Simulation summary

DFT (PBEsol) gives polar orthorhombic Hf0.5Zr0.5O2 (space group 29) with cation-site Sc at 6.25% and compensating O vacancies on 1.56% of the O sublattice ((001) film, +3% biaxial strain, one Hf15Zr15Sc2O63 SQS, lowest-barrier unconstrained switching path found, 32 f.u.) (remark: not checked against measurements; the path passes a structure below both polar states; its saddle is one of uniform reversal) an energy barrier for polarization reversal of 4.6 meV per formula unit. r2SCAN meta-GGA gives a freestanding [110]-oriented nanowire, 1.2 nm in diameter, of rhodium aluminide (RhAl) (space group Pm-3m, No. 221) (36 atoms per unit cell, composition Al18Rh18) a fractional coordination loss 1 − ⟨Z⟩/Z_bulk of the ideal cut (neighbors within 3.09 Å) of 22 % and a fraction of undercoordinated atoms in the ideal bulk-cut structure of 67 %. LAK ΔSCF on r²SCAN geometries gives an O atom (neighbours Ga at 1.84 Å (which has 3 O), Ga at 2.02 Å (5 O), In at 2.05 Å (5 O); 2.91 Å from the defect) at an O vacancy holding one H (charge -1; as H on metal; the missing O was bonded to 2 In and 1 Ga; nearest metals Ga at 1.9 Å, In at 2.2 Å, In at 2.5 Å, In at 3.5 Å and In at 3.7 Å) in amorphous In-Ga-Zn-O (In:Ga:Zn = 3:1:1) (remark: not checked against measurements; a learned potential made the glass; it may ionize in a larger cell; metals trap two of the electrons, and in HSE06 such forms are almost never as stable as charge +1; without the cell's charged background, about 0.2 eV higher per unit of positive charge) a ΔEB(O 1s) with respect to the pristine-film O average of -0.28 eV. B2GP-PLYP-D3(BJ)//ωB97X-D3(BJ) gives the gas-phase reaction e + SbHF → SbH + F⁺ + 2e (remark: not checked against measurements) a thermodynamic threshold energy at 0 K of 21.55 eV.